Calculated properties

## ordered CsCl0.75Br0.25 [Pm-3m, no. 221], neutral V_{Cl}, 32 atoms per supercell, pure elements as reference
PET-OMat-S (machine-learned potential) results
formation enthalpy: 4.1 eV

## CoCr3 [Pm-3n, no. 223], neutral V_{Co}, 32-atom cell, Cr-rich growth conditions
r2SCAN+rVV10 results
formation enthalpy: 4.1 eV

## Sn2CaS5 [Pmmn, no. 59], neutral V_{S} (4-fold site), 32 atoms per supercell, pure elements as reference
optB86b-vdW results
remark: doubtful: it includes the strain energy of another functional's geometry
formation enthalpy: 1.8 eV

## KCr5S8 [C2/m], neutral K interstitial, 28-atom cell, from the pure elements
HSE06 results
remark: not the ground state; doubtful: it includes the strain energy of another functional's geometry
formation enthalpy: 0.8 eV

## SnIn6Ag2 [Cm, no. 8], neutral C_{i}, 27 atoms per supercell, pure elements as reference
HSE06 results
remark: doubtful: it includes the strain energy of another functional's geometry
formation enthalpy: 3.1 eV

## Ru6TaHf5 [Immm, no. 71], neutral V_{Hf} (site 3 of 3), 24 atoms per supercell, pure elements as reference
MACE-MPA-0 (machine-learned potential) results
formation enthalpy: 3.3 eV

## RuScSr2O6 [C2/m, no. 12], neutral V_{O} (5-fold site), 30 atoms per supercell, pure elements as reference
HSE06 results
remark: not the ground state; doubtful: it includes the strain energy of another functional's geometry
formation enthalpy: 3.7 eV

## GaAuTi4C2 [P-6m2, no. 187], neutral V_{Ti} (site 2 of 2), 32 atoms per supercell, pure elements as reference
HSE06 results
remark: doubtful: it includes the strain energy of another functional's geometry
formation enthalpy: 4.7 eV

## Ni12Pd2PtFe [Pmm2, no. 25], neutral Pt_{Ni} (site 4 of 8), 32 atoms per supercell, pure elements as reference
PET-OMat-S (machine-learned potential) results
formation enthalpy: -0.1 eV

## Y6ScAlN8 [R-3m], neutral Y vacancy (site 1 of 3), 48-atom cell, from the pure elements
MACE-MPA-0 (machine-learned potential) results
formation enthalpy: 6.9 eV

## beta-RbSiH3, neutral V_{H} (site 1 of 2), 30 atoms per supercell, pure elements as reference
HSE06 results
remark: doubtful: it includes the strain energy of another functional's geometry
formation enthalpy: 1.2 eV

## La3Pt4Ge2 [C2/m], neutral La vacancy (site 1 of 2), 27-atom cell, from the pure elements
HSE06 results
remark: doubtful: it includes the strain energy of another functional's geometry
formation enthalpy: 4.8 eV